DFT results

| Formula | Space group | Theory | Result |
|---|---|---|---|
| VW2MoS8 | P3m1 | DFT-PBE | net magnetic moment 0.07 μB/atom |
| Rb2LiTe3 | Cmcm | PET-OMat-S (machine-learned potential) | volume 44.5 Å³/atom |